Simulation summary

Within HSE06, As on Mo's site in 2H-MoTe2 [P63/mmc] (remark: this method missed its lab check) is found to have a most positive thermodynamically stable charge state of 1 e.
The Ba_Mg defect in normal spinel magnesium aluminate was studied in DD-RSH-CAM (remark: a further charge may be stable), where its most positive thermodynamically stable charge state equals 4 e and its lowest thermodynamically stable charge state equals 0.00 e.
Within r²SCAN with HSE06 band edges, the Cr_i defect in indium gallium zinc oxide (ZnInGaO4) [R3m] (remark: a lower state may be missing; a charge may not be stable; the carriers may be the host's own; the guest may have taken a host atom's site; a further charge may be stable) is found to have a most positive thermodynamically stable charge state of 5 e.
The In_Sr defect in cubic strontium titanate was studied in DD-RSH-CAM (remark: a further charge may be stable; this method missed its lab check), where its most positive thermodynamically stable charge state equals 1 e and its lowest thermodynamically stable charge state equals -1 e.
Within r²SCAN+rVV10 with HSE06 band edges, the In_Ge defect in α-germanium selenide (remark: a further charge may be stable; this method missed its lab check) is found to have a most positive thermodynamically stable charge state of 0.00 e and a lowest thermodynamically stable charge state of -1 e.
Within DD-RSH-CAM, the B_Si defect in zinc-blende GeSi [F-43m] (remark: this method missed its lab check) is found to have a most positive thermodynamically stable charge state of 0.00 e and a lowest thermodynamically stable charge state of -1 e.
Within r²SCAN+rVV10 with HSE06 band edges, the B_Te defect in trigonal tellurium [P3121] (remark: a further charge may be stable; a charge may not be stable; this method missed its lab check) is found to have a most positive thermodynamically stable charge state of -1 e and a lowest thermodynamically stable charge state of -3 e.
Within DD-RSH-CAM, the Mo_Cd defect in hexagonal cadmium selenide is found to have a most positive thermodynamically stable charge state of 2 e and a lowest thermodynamically stable charge state of 0.00 e.
The Na_Mo defect in rhombohedral molybdenum disulfide was studied in DD-RSH-CAM, where its most positive thermodynamically stable charge state equals 0.00 e.
Within DD-RSH-CAM, interstitial Cl in 2H-MoSe2 [P63/mmc] (remark: a lower state may be missing; this method missed its lab check) is found to have a most positive thermodynamically stable charge state of 1 e and a lowest thermodynamically stable charge state of -1 e.
Within HSE06, interstitial B in rhombohedral Sb2Te3 [R-3m] (remark: a charge may not be stable; a lower state may be missing; this method missed its lab check) is found to have a most positive thermodynamically stable charge state of 3 e.
Within DD-RSH-CAM, the Ti_Mg defect in B1 magnesium oxide (remark: this method missed its lab check) is found to have a most positive thermodynamically stable charge state of 2 e.